Within SevenNet-0 (machine-learned potential), WGaS4 in C2/m is found to have a bulk modulus of 65 GPa.